First-principles data

SrMo$_{2}$Si$_{2}$C (space group No. 123), sheared by +1.2% between the [100] and [001] axes
functional: hybrid DFT (HSE06)
lowest optical phonon at the zone centre (negative if imaginary): 140.6 cm⁻¹

Zr$_{3}$Hf$_{2}$TiGe$_{2}$Si (space group No. 38)
functional: PET-OMat-S (machine-learned potential)
transverse speed of sound in a polycrystal: 2.866 km/s
elastic Debye temperature: 354.6 K

Ga$_{4}$NPAs$_{2}$ (space group No. 6)
functional: DFT (PBEsol)
theoretical band gap: 0.00 eV

ordered MgS$_{0.8}$Se$_{0.2}$ (space group No. 160)
functional: DFT (PBEsol)
hole mass (harmonic mean over directions): 0.691 m_e
shear modulus (Hill average): 17.43 GPa
Young's modulus (Hill average): 47.33 GPa
elastic constant C11: 85.11 GPa
elastic constant C12: 43.35 GPa